Computed values

Calculations on a neutral Fe vacancy (next to 8 Co) in intermetallic Fe3Co4 (space group R-3m) (28 atoms per supercell) with PBEsol yield an average displacement of first-nearest-neighbor atoms away from the defect site of -0.031 angstrom and a maximum change in position of a host atom of 0.047 angstrom.

With r2SCAN, we obtain for a neutral Cu vacancy in lanthanum copper oxide (LaCuO3) (space group P21/c) (40 atoms per supercell) an average displacement of first-nearest-neighbor atoms away from the defect site of 0.208 angstrom and a maximum change in position of a host atom of 0.530 angstrom.

With r2SCAN, we obtain for a neutral Cu vacancy (site 2 of 3) in CaCu12 (space group C2/m) (26-atom cell) an average displacement of first-nearest-neighbor atoms away from the defect site of -0.001 angstrom and a maximum change in position of a host atom of 0.237 angstrom.

Calculations on a neutral Ni vacancy (10-fold site) in nickel tin antimonide (Ni8Sn2Sb) (space group Immm) (33 atoms per supercell) with r2SCAN yield an average displacement of first-nearest-neighbor atoms away from the defect site of -0.021 angstrom and a maximum change in position of a host atom of 0.123 angstrom.

Calculations on a neutral Li antisite on the Mn site in lithium manganese(III) oxide (space group Fddd) (32 atoms per supercell) with r2SCAN yield an average displacement of first-nearest-neighbor atoms away from the defect site of 0.099 angstrom and a maximum change in position of a host atom of 0.393 angstrom.

With r2SCAN, we obtain for a neutral Ca antisite on the Mg site (site 1 of 2) in intermetallic Ca5Mg4Y (space group P4/mmm) (40 atoms per supercell) an average displacement of first-nearest-neighbor atoms away from the defect site of 0.157 angstrom and a maximum change in position of a host atom of 0.219 angstrom.

Calculations on a neutral N vacancy (site 5 of 6) in gallium aluminum nitride (GaAl5N6) (space group Amm2) (48 atoms per supercell) with r2SCAN yield an average displacement of first-nearest-neighbor atoms away from the defect site of -0.005 angstrom and a maximum change in position of a host atom of 0.180 angstrom.

With r2SCAN, we obtain for a neutral In vacancy in InAlS3 (space group P63/mmc) (30-atom cell) an average displacement of first-nearest-neighbor atoms away from the defect site of 0.051 angstrom and a maximum change in position of a host atom of 0.629 angstrom.

Calculations on a neutral Zr antisite on the Sn site in intermetallic Zr6CoSn2 (space group P-62m) (27 atoms per supercell) with r2SCAN yield an average displacement of first-nearest-neighbor atoms away from the defect site of 0.037 angstrom and a maximum change in position of a host atom of 0.120 angstrom.

With r2SCAN, we obtain for a neutral Ni vacancy in TiCo2NiSi5 (space group P3m1) (36-atom cell) an average displacement of first-nearest-neighbor atoms away from the defect site of -0.035 angstrom and a maximum change in position of a host atom of 0.224 angstrom.

With r2SCAN+rVV10, we obtain for a neutral Bi antisite on the Ge site (next to 3 S) in Ge2Bi2STe4 (space group R3m) (36 atoms per supercell) an average displacement of first-nearest-neighbor atoms away from the defect site of 0.301 angstrom and a maximum change in position of a host atom of 0.307 angstrom.

With r2SCAN, we obtain for a neutral Hg antisite on the Te site (site 4 of 6) in Hg7SeTe6 (space group Cm) (42 atoms per supercell) an average displacement of first-nearest-neighbor atoms away from the defect site of 0.038 angstrom and a maximum change in position of a host atom of 0.359 angstrom.